formula	system	functional	remark	C_Q (e²qQ/h) of ¹⁷O [MHz]
InGaZnO4 quenched into the amorphous state at 3 K ps⁻¹	O atom (bonded to 2 In and 1 Ga; 3.83 Å from the defect) at interstitial H (charge -1; as a hydroxyl; nearest metals Ga at 2.4 Å, In at 2.7 Å, Ga at 2.7 Å, In at 2.9 Å and Ga at 3.2 Å)	HSE06 on r2SCAN geometries	such values missed their lab check; a learned potential made the glass; it may ionize in a larger cell; metals trap two of the electrons, and in HSE06 such forms are almost never as stable as charge +1	5.06